{"formula": "Ni₃Pt₂Co₂(11-20) surface", "sg": "R-3m, #166", "case": "t_film = 5.2 Å", "xc": "PBEsol", "work function Φ [eV]": 4.84}
{"formula": "FePt2Ni", "sg": "I-4m2", "case": "(100) surface, 3.7 Å film", "xc": "r2SCAN+rVV10", "work function Φ [eV]": 5.06}
{"formula": "AuMn₂C(11-20) surface", "sg": "R-3m, #166", "case": "t_film = 8.6 Å", "xc": "WC", "work function Φ [eV]": 4.02}
{"formula": "Pt₂ScY(110) surface", "sg": "Fm-3m, #225", "case": "t_film = 9.5 Å", "xc": "HSE06", "work function Φ [eV]": 3.26}